{"formula": "BaMgF4", "sg": "Cmcm", "xc": "DFT (r2SCAN)", "enthalpy of formation [eV/atom]": -4.01}
{"formula": "Sm2Pt2Cd", "sg": "P4/mbm", "case": "element: H", "xc": "DFT (r2SCAN)", "remark": "4f levels left out", "average binding energy of interstitial H [eV/atom]": 0.16, "volume expansion upon H insertion [%]": 5.9, "hydrogen atoms accommodated per host formula unit": 2, "energy above the convex hull of competing phases when fully loaded with hydrogen [meV/atom]": 58, "hydrogen-induced volume expansion per H atom [Å^3]": 3.4}